Computed values

Ru, (111) film, about 11 Å thick, with Au for the outermost Ru
functional: r2SCAN meta-GGA
work function Φ: 5.16 eV

(10-10)-oriented PtIr surface in R-3m, 5.5-Å-thick slab
functional: DFT-LDA
work function Φ: 5.67 eV

Nb, (111)-oriented film, ~10 Å thick
functional: DFT (PBEsol)
work function Φ: 3.99 eV

(010)-oriented AgAu2Pt3 surface in Amm2, 8.3-Å-thick slab
functional: r2SCAN+D3(BJ)
work function Φ: 4.92 eV

PtCu2Al2, (001) film, about 13 Å thick ({110} on the underlying tetragonal axes)
functional: DFT (PBE)
work function Φ: 3.79 eV

(010)-oriented VScGe2Si2 surface in Amm2, 7.3-Å-thick slab
functional: DFT (PBE)
work function Φ: 4.15 eV

(10-10)-oriented L1₁-ordered CuPt surface, 4.7-Å-thick slab
functional: r2SCAN meta-GGA
work function Φ: 5.30 eV

Cu4Co, (100)-oriented film, film thickness ~7 Å, {211}-oriented with respect to the parent cubic axes
functional: r2SCAN meta-GGA
work function Φ: 4.70 eV

BiSbSeTe2, P at the Se position (P_Se) in a sheet, 1 out of 4
functional: PW91
work function Φ: 5.15 eV

MnNbSi2 in P21, (001) surface, 9.5 Å film
functional: DFT (PBEsol)
work function Φ: 3.46 eV

GaP, (110) film, about 10 Å thick, with N for the outermost P
functional: DFT (PBEsol)
work function Φ: 4.93 eV

(001)-oriented Al4Co3 surface in C2/m, 9.0-Å-thick slab
functional: DFT (PBE)
work function Φ: 3.96 eV